Simulation summary

Within r2SCAN+rVV10, ferroelectric orthorhombic (Pca2_1) Hf0.5Zr0.5O2(111) sandwiched between short-circuited Rh(111) electrodes (6 cation planes thick, ordered alloy, fcc Rh strained to fit the film, abrupt single-domain model, polarization counted from cubic fluorite, with 1/2 O added for each outermost cation at its top interface, at the bottom electrode) (remark: this method missed its lab check; includes any change in the interface's bonding) is found to have a change in the electron barrier on polarization switching (pointing away from the electrode minus toward it) of -0.02 eV and an effective screening length of -0.003 Å.